monoclinic Fe2IrRh3Pt3 in Cm, +1.5% biaxial strain in the (010) plane
functional: r²SCAN
remark: not the ground state
magnetic moment: 0.95 μB per atom

orthorhombic RuCo4Ag3 in Pmmm
functional: r²SCAN
magnetic moment: 1.19 μB per atom

Fe8GaGe2 in Immm
functional: r²SCAN
magnetic moment: 1.82 μB per atom

monoclinic Nb2CoSb in P21/m
functional: PBEsol+SOC
magnetic moment: 0.21 μB per atom

tetragonal MnAu4In3 in I4/mmm
functional: OFR2
magnetic moment: 0.51 μB per atom

cubic Co3Ni in Pm-3m, at 8 GPa
functional: r²SCAN
magnetic moment: 1.53 μB per atom

tetragonal Y2CoCu in P4/mmm
functional: v2-sregTM
remark: not the ground state
magnetic moment: 0.18 μB per atom

RhAgF6 in R-3
functional: WC
magnetic moment: 0.24 μB per atom